Simulation summary

crystal & symmetry & case & method & remark & result \\
\hline
BN & F-43m & Y migration by the vacancy mechanism, zinc-blende, on B's site, paired with a vacancy of B, charge -3 & HSE06 & - & 3D migration energy barrier E$_m$ 4.87 eV \\
GaN & P63mc & B migration by the vacancy mechanism, wurtzite, on Ga's site, paired with a vacancy of Ga, charge -3 & HSE06 & - & 3D migration energy barrier E$_m$ 2.13 eV; highest transition state energy for dopant hopping 2.13 eV \\
ordered ferroelectric Hf$_{0.5}$Zr$_{0.5}$O$_2$ & - & Pt$_\text{i}$ diffusion, neutral charge state & r2SCAN & - & ΔE$_m$ ([1 0 0] direction) 0.89 eV; upper-bound migration energy E$_m$ parallel to the (0 1 0) plane 1.05 eV; upper bound to the energy barrier for migration in three dimensions 1.95 eV \\
witherite (BaCO$_3$) & Pnma & Ba$_\text{i}$ diffusion, ion charge: 2, path: the easiest & r2SCAN on a learned potential's paths & - & migration barrier 0.51 eV \\
3C-SiC & - & K$_\text{i}$ diffusion, 1+ charge state, unpaired electrons: 2 & HSE06 & If the spin changes on the way, to 0 unpaired electrons, the barrier in r2SCAN could be as low as 1.42 eV; If the spin changes on the way, to 0 unpaired electrons, the barrier in HSE06 could be as low as 1.24 eV; this method missed its lab check & energy barrier for migration in three dimensions 1.62 eV \\
rhombohedral TaLiO$_3$ & - & migration of the O vacancy, 2+ charge state & HSE06 & not checked against measurements & migration barrier for the third-shortest hop (2.83 Å) 0.97 eV \\
diamond-cubic Si & - & Cr$_\text{i}$ diffusion, 1+ charge state, unpaired electrons: 5 & r2SCAN & - & 3D migration energy barrier E$_m$ 0.79 eV \\
monoclinic HfO$_2$ & - & vacancy-assisted diffusion of substitutional Al on Hf sites, 5- charge state & r2SCAN & The guest and the vacancy have formal charges of one sign, so they may repel, and be kept together only by the definition & ΔE$_m$ ([0 0 1] direction) 2.05 eV; highest transition state energy for dopant hopping 1.30 eV; upper-bound migration energy E$_m$ parallel to the (1 0 0) plane 2.41 eV; upper bound to the energy barrier for migration in three dimensions 3.35 eV \\